compound  symmetry  case  functional  remark  result  lab value
AuAlSSe  Pmm2  -  optB88-vdW  -  calculated band gap E_g 0.00 eV  -
BeZn3S4  P3m1  -  SevenNet-0 (machine-learned potential)  -  E_form -0.83 eV/atom  -
Sr6Ru2ZnO12  C2/m  -1.2% biaxial strain in the (001) plane  PET-OMAD-S+D3(BJ) (machine-learned potential)  -  energy relative to the unstrained structure 3.009 meV per atom; mean in-plane normal stress in the tension-positive convention -3.150 GPa  -
PbSnPBi  R3m, rhombohedral  -  PBE  -  mean density of states in a window of roughly ±0.2 eV centred on E_F 0.413 states/eV per atom  -
theta-Al2O3  C2/m  +1% uniaxial strain along [010]  r²SCAN  -  calculated band gap E_g 5.50 eV  unstrained Al2O3 (θ, C2/m): band gap 7.4 eV
Zr3SiO8  Pmmm, orthorhombic  -  PBEsol  -  average electron effective mass 0.90 mₑ  -
InGa2Al3N6  P3m1, trigonal  -2.4% (10-10) biaxial strain, out-of-plane dimension fixed  r²SCAN  -  static ε_r 8.9  -
bismuth monotelluride  Fm-3m, cubic  -  LDA  -  mean density of states in a window of roughly ±0.2 eV centred on E_F 0.734 states/eV per atom; average v_F 12.83 10⁵ m/s  -
GaBAs2  P-4m2  -  r²SCAN  -  Debye temperature from elastic constants 466.0 K  -
Cu3TaAs2I2  Imm2, orthorhombic  -  PBEsol  -  volume 24.1 Å^3/atom  -
InGa2As2Sb  Imm2, orthorhombic  -  LDA  without LO-TO splitting  top zone-centre optical mode 264 cm^-1  -
Cd3BeS3Se  R3m  +3% shear strain between [1-100] and [11-20]  PBEsol  -  energy relative to the unstrained structure 1.655 meV per atom; shear component of the stress tensor 0.786 GPa  -
Ga3AlO6  Cm  +0.75% uniaxial strain along [001]  GFN1-xTB (tight binding)  -  energy relative to the unstrained structure 0.332 meV per atom; applied uniaxial stress (σ > 0 for tension) 1.297 GPa  -
K2AgRuF6  Fm-3m, cubic  -  PBEsol  -  magnetization M 0.10 Bohr magnetons per atom  -
Sn2PbSi  Pmm2, orthorhombic  -  PBE  -  mean density of states in a window of roughly ±0.2 eV centred on E_F 0.120 states/eV per atom  -
L12 Au3Cu  -  -  r²SCAN  -  average v_F 9.587 10⁵ m/s  -